Task: estimate the r2SCAN result for an O atom (bonded to 1 In, 1 Ga and 1 Zn; 2.83 Å from the defect) (the higher in shift of 2 such) at an O vacancy holding two H (charge 0; as two H on metals; the missing O was bonded to 3 In and 1 Ga; nearest metals Ga at 1.9 Å, In at 2.3 Å, In at 2.4 Å, In at 2.8 Å and In at 3.6 Å) in InGaZnO<sub>4</sub> in a low-density amorphous state at 5.53 g/cm³ (remark: not checked against measurements; a learned potential made the glass; includes a lasting rearrangement of the glass; with the core hole its sign may differ).
Answer: O 1s binding energy shift without final-state effects, relative to the O average in the defect-free film 0.18 eV and O 1s BE shift (initial state only, same atom, defective minus pristine) -0.01 eV